compound; functional; remark; eWF [eV]
Nb3Os on ZrO2; r2SCAN; "a learned potential made the glass; this method failed a lab check: effective work function on HfO₂"; 3.95
W3Os on amorphous Al2O3; r2SCAN; "a learned potential made the glass; this method failed a lab check: effective work function on HfO₂"; 4.17